The arsenic–iron complex (As_N–Fe_Ga) in wurtzite GaN (charge +2, spin 5/2, about Cs symmetry, nucleus: Ga with 4 N at 1.93 to 1.96 Å, 3.27 Å from the atom with the most spin, mean of 4 alike) was studied in PBEsol on HSE06 geometries (remark: a state with opposed spins is lower; not HSE06's ground state; not a gapped ground state in this method; the isotropic part lacks core polarization), where its isotropic ⁶⁹Ga hyperfine coupling a equals 12.9 MHz and its axial ⁶⁹Ga hyperfine coupling b (A∥ = a + 2b) equals 1.47 MHz.

Within DD-PBE0 on HSE06 geometries, B on Ga's site next to a vacancy of Ga in zinc-blende GaAs (F-43m) (charge -1, spin 1, about Cs symmetry, nucleus: Ga with 4 As at 2.44 to 2.50 Å, 4.32 Å from the atom with the most spin, mean of 2 alike) (remark: the isotropic part lacks core polarization) is found to have an isotropic ⁶⁹Ga hyperfine coupling a of -10.8 MHz and an axial ⁶⁹Ga hyperfine coupling b (A∥ = a + 2b) of 1.10 MHz.

Vanadium on the gallium site in monoclinic Ga2O3 (charge 0, spin 1, on the Ga site with 6 O at a mean 2.00 Å, about Cs symmetry, nucleus: Ga with 6 O at 1.94 to 2.08 Å, 3.05 Å from the atom with the most spin, mean of 2 alike) was studied in DD-PBE0 on HSE06 geometries (remark: the isotropic part lacks core polarization), where its isotropic ⁶⁹Ga hyperfine coupling a equals 41.3 MHz and its axial ⁶⁹Ga hyperfine coupling b (A∥ = a + 2b) equals 0.99 MHz.